compound	space group	case	method	remark	result	observed
LiRhSe2	R-3m	-	MS0	-	absorption edge at α = 10 μm⁻¹ 1.607 eV; spectral reflectance at 589 nm 43.08 %; refractive index at 589 nm 3.939; extinction coefficient k at 589 nm 1.813; refractive index at 193 nm 2.283; extinction coefficient k at 193 nm 1.873	-
beta-BeO	-	-	evGW0@r2SCAN	-	absorption edge at α = 10 μm⁻¹ 11.06 eV; spectral reflectance at 589 nm 5.172 %; refractive index at 589 nm 1.589; extinction coefficient k at 589 nm 0.000; refractive index at 193 nm 1.659; extinction coefficient k at 193 nm 0.000	BeO (bromellite (wurtzite type), P63mc): refractive index 1.719 (at 589 nm)
SnSe2	Fd-3m	-	rVV10	-	absorption edge at α = 10 μm⁻¹ 1.764 eV; spectral reflectance at 589 nm 38.97 %; refractive index at 589 nm 4.118; refractive index at 193 nm 0.918; extinction coefficient k at 193 nm 2.159	SnSe2 (P-3m1): refractive index 2.88 (at 589 nm, least principal value)
Li2SrPbBi2	P-3m1	-	HSE06 hybrid DFT	-	absorption edge at α = 10 μm⁻¹ 1.000 eV; spectral reflectance at 589 nm 58.84 %; refractive index at 589 nm 4.571; extinction coefficient k at 589 nm 3.658; refractive index at 193 nm 1.050; extinction coefficient k at 193 nm 1.964	-
YBiO2F2	P-4m2	-	DD-r2SCANH	-	absorption edge at α = 10 μm⁻¹ 5.743 eV; spectral reflectance at 589 nm 10.93 %; refractive index at 589 nm 1.988; extinction coefficient k at 589 nm 0.000; refractive index at 193 nm 2.306; extinction coefficient k at 193 nm 0.596	-
NaAuF2	P6_3/mmc	-	r2SCAN+rVV10	-	absorption edge at α = 10 μm⁻¹ 2.346 eV; spectral reflectance at 589 nm 18.16 %; refractive index at 589 nm 2.476; extinction coefficient k at 589 nm 0.142; refractive index at 193 nm 1.500; extinction coefficient k at 193 nm 0.745	-
SrSn2S3	I4/mmm	-	HSE06 hybrid DFT	doubtful: the k-mesh, or the interpolation on it, may be too coarse	absorption edge at α = 10 μm⁻¹ 1.170 eV	-
KBC	P6_3/mmc	-	TM	-	absorption edge at α = 10 μm⁻¹ 1.125 eV; spectral reflectance at 589 nm 27.08 %; refractive index at 589 nm 2.149; extinction coefficient k at 589 nm 1.368; refractive index at 193 nm 1.935; extinction coefficient k at 193 nm 0.964	-
MgPb2S2Se	I4/mmm	-	HSE06 hybrid DFT	-	absorption edge at α = 10 μm⁻¹ 2.325 eV; spectral reflectance at 589 nm 33.67 %; refractive index at 589 nm 3.760; refractive index at 193 nm 1.634; extinction coefficient k at 193 nm 1.845	-
Rb2NaInCl6	Fm-3m	-	evGW0@r2SCAN	-	absorption edge at α = 10 μm⁻¹ 7.462 eV; spectral reflectance at 589 nm 5.169 %; refractive index at 589 nm 1.589; extinction coefficient k at 589 nm 0.000; refractive index at 193 nm 1.766; extinction coefficient k at 193 nm 0.000	-
ScSeCl	F-43m	-	HSE06 hybrid DFT	-	absorption edge at α = 10 μm⁻¹ 3.312 eV; spectral reflectance at 589 nm 21.37 %; refractive index at 589 nm 2.719; extinction coefficient k at 589 nm 0.000; refractive index at 193 nm 1.269; extinction coefficient k at 193 nm 1.073	-
Rb2NaAsCl6	Fm-3m	-	HSEsol	-	absorption edge at α = 10 μm⁻¹ 4.173 eV; spectral reflectance at 589 nm 9.968 %; refractive index at 589 nm 1.923; extinction coefficient k at 589 nm 0.000; refractive index at 193 nm 2.263; extinction coefficient k at 193 nm 1.124	-
YSeCl	F-43m	keeping the LaSeCl lattice	AM05	-	absorption edge at α = 10 μm⁻¹ 2.969 eV; spectral reflectance at 589 nm 22.10 %; refractive index at 589 nm 2.774; extinction coefficient k at 589 nm 0.000; refractive index at 193 nm 1.411; extinction coefficient k at 193 nm 1.503	-
Na2HgTe2	I4/mmm	-	evGW0@r2SCAN	-	absorption edge at α = 10 μm⁻¹ 4.246 eV; spectral reflectance at 589 nm 14.10 %; refractive index at 589 nm 2.203; extinction coefficient k at 589 nm 0.000; refractive index at 193 nm 1.849; extinction coefficient k at 193 nm 1.301	-
Rb2NaScCl6	Fm-3m	-	TASK	-	absorption edge at α = 10 μm⁻¹ 5.418 eV; spectral reflectance at 589 nm 5.423 %; refractive index at 589 nm 1.607; extinction coefficient k at 589 nm 0.000; refractive index at 193 nm 1.501; extinction coefficient k at 193 nm 0.027	-
Na2PbOTe	P4/mmm	-	GW (G0W0 from r2SCAN)	-	absorption edge at α = 10 μm⁻¹ 1.077 eV; spectral reflectance at 589 nm 36.14 %; refractive index at 589 nm 3.709; extinction coefficient k at 589 nm 1.029; refractive index at 193 nm 1.585; extinction coefficient k at 193 nm 1.268	-
CsBC	P6_3/mmc	-	r2SCAN meta-GGA	-	absorption edge at α = 10 μm⁻¹ 1.032 eV; spectral reflectance at 589 nm 27.94 %; extinction coefficient k at 589 nm 1.022; extinction coefficient k at 193 nm 0.786	-
Ba2AuInO4	P4/mmm	-	rMGGAC	-	absorption edge at α = 10 μm⁻¹ 3.569 eV; spectral reflectance at 589 nm 14.56 %; refractive index at 589 nm 2.234; extinction coefficient k at 589 nm 0.000; refractive index at 193 nm 1.970; extinction coefficient k at 193 nm 0.935	-
RbIO3	Pmn2_1	-	HLE17	-	absorption edge at α = 10 μm⁻¹ 3.493 eV; spectral reflectance at 589 nm 12.23 %; refractive index at 589 nm 2.076; extinction coefficient k at 589 nm 0.000; refractive index at 193 nm 1.614; extinction coefficient k at 193 nm 0.650	-
LiSrAs	P63/mmc	-	HSE06 hybrid DFT	-	absorption edge at α = 10 μm⁻¹ 2.905 eV; spectral reflectance at 589 nm 27.78 %; refractive index at 589 nm 3.226; extinction coefficient k at 589 nm 0.096; refractive index at 193 nm 1.742; extinction coefficient k at 193 nm 1.672	-
RbCsO	F-43m	-	MVS	-	absorption edge at α = 10 μm⁻¹ 3.017 eV; spectral reflectance at 589 nm 12.11 %; refractive index at 589 nm 2.068; extinction coefficient k at 589 nm 0.000; refractive index at 193 nm 1.707; extinction coefficient k at 193 nm 0.692	-
RbInF2Cl2	P4/mmm	keeping the CsInF2Cl2 lattice	r2SCAN meta-GGA	-	absorption edge at α = 10 μm⁻¹ 5.511 eV; spectral reflectance at 589 nm 5.465 %; refractive index at 589 nm 1.610; extinction coefficient k at 589 nm 0.000; refractive index at 193 nm 1.755; extinction coefficient k at 193 nm 0.337	-
MgGe2S2Se	I4/mmm	-	r2SCAN meta-GGA	-	absorption edge at α = 10 μm⁻¹ 1.119 eV; spectral reflectance at 589 nm 49.91 %; refractive index at 589 nm 4.621; extinction coefficient k at 589 nm 2.303; refractive index at 193 nm 1.615; extinction coefficient k at 193 nm 1.788	-
GeBiO2I	I4mm	-	r2SCAN meta-GGA	-	absorption edge at α = 10 μm⁻¹ 3.205 eV; spectral reflectance at 589 nm 23.30 %; refractive index at 589 nm 2.866; extinction coefficient k at 589 nm 0.000; refractive index at 193 nm 1.747; extinction coefficient k at 193 nm 1.767	-
Mg2AlNbO6	Fm-3m	-	HSE06 hybrid DFT	-	absorption edge at α = 10 μm⁻¹ 5.088 eV; spectral reflectance at 589 nm 11.31 %; refractive index at 589 nm 2.013; extinction coefficient k at 589 nm 0.000; refractive index at 193 nm 2.468; extinction coefficient k at 193 nm 1.458	-
Pb6SiO8	F-43m	-	MS1	-	absorption edge at α = 10 μm⁻¹ 3.218 eV; spectral reflectance at 589 nm 17.91 %; refractive index at 589 nm 2.468; extinction coefficient k at 589 nm 0.000; refractive index at 193 nm 1.440; extinction coefficient k at 193 nm 1.511	-